First-principles data

We ran PBEsol on LiNOPb (space group R3m, #160) (remark: without LO-TO splitting) and found that its highest zone-center phonon frequency is 549 cm⁻¹. We ran r2SCAN on CuMg₃Zn₂ (space group Amm2, #38) and found that its volume is 17.5 Å³ per atom. When AgAuIn₂Te₄ (space group Fmm2, #42) is calculated with HSE06 (remark: doubtful: it includes the strain energy of another functional's geometry), the energy of mixing from AuInTe2 and AgInTe2 in the I-42m structure is -5.179 meV/atom. We ran PBEsol on ordered Sc₀.₅In₀.₅N (space group R3m, #160) (-0.5% biaxial strain in the (0001) plane) and found that its calculated band gap is 1.27 eV. When Te₂Zr (space group P2₁/m, #11) is calculated with PET-OMAD-S (machine-learned potential), the bulk modulus is 57 GPa. We ran r²SCAN+SOC on Ag₂BaInSn (space group Imm2, #44) and found that its density of states within about 0.2 eV of the Fermi level is 0.418 states/eV per atom. We ran LDA on NiAs-type CuSn and found that its density of states within about 0.2 eV of the Fermi level is 0.333 states/eV per atom and its mean Fermi velocity is 11.59 10⁵ m/s. We ran PBEsol on AsGa₃InN₃ (space group Cm, #8) (+3% biaxial strain in the (010) plane) and found that its calculated band gap is 0.00 eV. When ClNaSSr (space group R3m, #160) is calculated with PET-OMat-S (machine-learned potential), the volume is 27.0 Å³ per atom. When Ba₂CaO₆Se (space group Fm3̄m, #225) is calculated with PBEsol, the shear modulus (Hill average) is 71.82 GPa, the Young's modulus (Hill average) is 180.3 GPa, the elastic constant C11 is 231.4 GPa, the elastic constant C12 is 68.14 GPa and the elastic constant C44 is 65.93 GPa. We ran r2SCAN on Ge₂MgS₂Se (space group Immm, #71) (remark: doubtful) and found that its hole mass (harmonic mean over directions) is 0.144 m_e. When CGe (space group I2₁2₁2₁, #24) is calculated with PBEsol, the volume is 12.1 Å³ per atom. When AgPdZn₃ (space group C2/c, #15) is calculated with HSE06, the formation energy is -0.31 eV per atom. We ran optPBE-vdW on TeSe2 (space group C2/m) and found that its lowest optical phonon at the zone centre (negative if imaginary) is -69.29 cm⁻¹. We ran r2SCAN on Hg2Mg2S3Se (space group Pmm2) (on the lattice of Cd2Mg2S3Se) and found that its lowest optical phonon at the zone centre (negative if imaginary) is 22.92 cm⁻¹. When CaCdO2 (space group R-3m) is calculated with LAK, the volume is 13.9 Å³ per atom. When ordered CdGeP₀.₅As₁.₅ (space group C2, #5) is calculated with PBEsol, the formation energy is -0.06 eV per atom. We ran r2SCAN on ordered Mg₀.₂₅Cd₀.₇₅Te (space group Pmm2, #25) (remark: without LO-TO splitting) and found that its highest zone-center phonon frequency is 252 cm⁻¹. When vulcanite CuTe (space group Pmmn, #59) (+1.5% biaxial strain in the (001) plane) is calculated with HSE12s+SOC (remark: doubtful), the density of states within about 0.2 eV of the Fermi level is 0.299 states/eV per atom and the mean Fermi velocity is 8.108 10⁵ m/s. When HfO₃Zn (space group R3̄, #148) is calculated with SevenNet-0 (machine-learned potential), the bulk modulus is 155 GPa. When GeO₈Se₂ (space group C2/m, #12) is calculated with rVV10, the hole mass (harmonic mean over directions) is 3.765 m_e, the shear modulus (Hill average) is 11.00 GPa, the Young's modulus (Hill average) is 28.17 GPa, the highest zone-centre vibration of the computed cell is 939.5 cm⁻¹ and the Poisson's ratio (Hill average) is 0.280. We ran MS1 on CuInPd₄ (space group P3m1, #156) (remark: doubtful: a missing or small moment may come from starting with too little spin, or none) and found that its largest spin moment on one atom is 0.001 μB. When AuBiIn (space group F4̄3m, #216) is calculated with PBEsol, the lowest optical phonon at the zone centre (negative if imaginary) is 86.13 cm⁻¹. When ordered Sc₀.₄In₀.₄Al₀.₂N (space group R3m, #160) (at 2 GPa) is calculated with PBEsol (remark: without LO-TO splitting), the highest zone-center phonon frequency is 663 cm⁻¹.